| Compound | Case | Method | Remark | Result |
|---|---|---|---|---|
| activated complex for phosphorus diffusion into the (110) face of niobium | 1.6 P atoms/nm², between its most stable site on the surface and that 2.15 to 4.3 Å deep | rev-vdW-DF2 | - | z(P) − z(top atoms of clean surface) -1.72 angstrom; d_min(P–Nb) 2.27 angstrom; P Bader charge -1.27 e |
| P occupying an interstitial site under the (131) surface of TiSi2 in the C54 structure with mixed Si/Ti termination | axes a < b < c, 1.4 P atoms/nm², most stable site up to 2.15 Å deep | rev-vdW-DF2 | a host atom moved far off its site; metastable, as a structure with a displaced host atom lies over 1 eV lower | z(P) − z(top atoms of clean surface) -1.21 angstrom; d_min(P–Si) 2.29 angstrom; d_min(P–Ti) 2.30 angstrom; P Bader charge -1.24 e |